First-principles data

crystal	space group	method	result
Cu2PdSe4Sn	I-42m	r²SCAN	plasma frequency 3.22 eV; rms Fermi velocity 3.63 ×10⁵ m/s; resistivity times mean free path 18.6 ×10⁻¹⁶ Ω m²; lowest plasma frequency 3.12 eV; highest plasma frequency 3.43 eV; resistivity times mean free path along best axis 17.1 ×10⁻¹⁶ Ω m²
AsCu2S3	Cmc2_1	r²SCAN	formation energy -0.2 eV per atom
BCuO5Sb	C2/c	r2SCAN+U	sizes of spin moments (with spin-orbit coupling, Cu) 0.69 μB
γ-MgH2	Pbcn	r²SCAN	field gradient Vzz (Mg) -0.33 ×10²¹ V/m²; field gradient's asymmetry (Mg) 0.49; quadrupole coupling size (Mg) 1.58 MHz; highest NQR line (Mg) 0.454 MHz; field gradient Vzz (H) -0.52 ×10²¹ V/m²; field gradient's asymmetry (H) 0.71